## interstitial H in amorphous Sn-Zn-O with an Sn/Zn atomic ratio of 1/2, 154-atom sample no. 5, Fermi level at the conduction band minimum, against ½H2
HISS results
remark: a learned potential made the glass; not checked against measurements
formation energy E^f[X^q] of the lowest-energy site, q = +1: -0.71 eV
energy of formation at the most favourable site (charge -1, only the hydride included at -1): 0.13 eV

## interstitial H in amorphous In-Ga-Mg oxide (In:Ga:Mg = 1:1:1), 154-atom sample no. 1, Fermi level at the conduction band minimum, against ½H2
DFT-r2SCAN results
remark: a learned potential made the glass; not checked against measurements; corrected for the glass's own relaxation
formation energy E^f[X^q] of the lowest-energy site, q = +1: -0.78 eV

## interstitial H in amorphous Ga-Zn-O with an Ga/Zn atomic ratio of 1/2, 156-atom sample no. 2, Fermi level at the conduction band minimum, against ½H2
DD-PBE0 results
remark: a learned potential made the glass; not checked against measurements; includes a lasting rearrangement of the glass
defect formation energy at the lowest-energy site (q = -1, OH beside two trapped electrons): -0.24 eV

## interstitial H in amorphous In-Si oxide (In:Si = 14:1), 152-atom sample no. 4, Fermi level at the conduction band minimum, against ½H2
DFT-HSE06 results
remark: a learned potential made the glass; not checked against measurements; includes a lasting rearrangement of the glass
defect formation energy at the lowest-energy site (q = -1, OH beside two trapped electrons): 0.46 eV

## interstitial H in amorphous In-Sn-Zn oxide (In:Sn:Zn = 4:1:1), 150-atom sample no. 4, Fermi level at the conduction band minimum, against ½H2
DFT-HSE06 results
remark: a learned potential made the glass; not checked against measurements
formation energy E^f[X^q] of the lowest-energy site, q = +1: -1.44 eV
energy of formation at the most favourable site (charge -1, only the hydride included at -1): 1.31 eV